Computed values

Crystal, Symmetry, Case, Theory, D(E) averaged from about 0.4 eV below to about 0.4 eV above EF [states/eV per atom]
RuCu8Al3, P3m1, -, HSEsol, 0.270
TiNb3C2N2, I4/mmm, "neutral N interstitial, 32-atom supercell", r2SCAN+D3(BJ)-ATM+SOC, 0.360
SrAu4In, F-43m, "K on the Sr site, K doping level: 25%", SCAN, 0.485
Ti2NbC2N, I4mm, "neutral Ti vacancy (next to 2 C and 4 N), 30-atom cell", HSE06, 0.213